DFT results

Formula & System & Functional & Remark & V_O filling energy per ½Cl$_{2}$ (charge 0 vacant, +1 occupied, ε$_{F}$ at the CBM, negative if energy is released) [eV] & V_O filling energy per ½Cl$_{2}$ (charge +2 vacant, +1 occupied, ε$_{F}$ at the CBM, negative if energy is released) [eV] \\
\hline
substitutional chlorine impurity (Cl_O) in amorphous InGaZnO$_{4}$ & at an O site originally bonded to Ga at 1.83 Å, Ga at 1.85 Å, Zn at 1.96 Å & DFT-r2SCAN & a learned potential made the glass; not checked against measurements; one site in one model & -2.42 & -2.16 \\